First-principles data

[HSE12] MgCdCu3Sn (space group P63mc, hexagonal): theoretical bandgap energy = 0.00 eV